Computed values

Co-Zn-Ga compound Co4Zn3Ga7 [P63/mmc]
functional: HSE
computed E_gap: 0.00 eV

AgPd7O12 (silver palladium oxide) [P2/m]
functional: r²SCAN
remark: the magnetic order is undecided
site magnetic moment (max.): 0.19 μ_B
magnetization: 0.03 T
Fermi-level spin polarization magnitude: 23 %
energy gain of the FM state over the most stable alternative spin configuration: 0.0 meV per magnetic atom